Simulation summary

1. orthorhombic Sc$_3$InYN$_5$ in Imm2: r2SCAN formation energy -1.6 eV/atom
2. trigonal Zr$_3$Se$_4$Te$_2$ in P3m1: r²SCAN+D3(BJ) ρ 5.713 g/cm3, mean nearest-neighbour distance 2.735 Å, unit-cell parameter a 3.846 Å, c lattice constant 19.17 Å, Zr-site bond length averaged over the 6 nearest neighbours 2.761 Å
3. tetragonal ordered Hf$_{0.5}$Ti$_{1.5}$MoPt in I4mm, +1.2% biaxial strain parallel to (110): vdW-DF2 near-Fermi-level density of states (DOS, window half-width ≈ 0.2 eV) 0.685 states/eV per atom, strain energy per atom 3.227 meV/atom, ⟨σ$_∥$⟩ (tension positive) 2.687 GPa
4. hexagonal InFeO$_3$, under 3 GPa pressure: optPBE-vdW (remark: not the ground state; doubtful; without LO-TO splitting) ω$_{max}$(Γ) 664 cm⁻¹
5. trigonal Ba$_3$Cu$_2$Cd$_2$As$_4$ in P$\bar{3}$m1: r2SCAN (remark: without LO-TO splitting) ω$_{max}$(Γ) 175 cm⁻¹
6. AlPSiS in P3m1: rev-vdW-DF2 bulk modulus 37 GPa
7. rhombohedral Ba$_2$CoIn in R3m: HSE06 volume per atom 40 Å^3/atom
8. tetragonal Rh$_2$PdSn in I4/mmm: r²SCAN+D3(BJ) volume per atom 15 Å^3/atom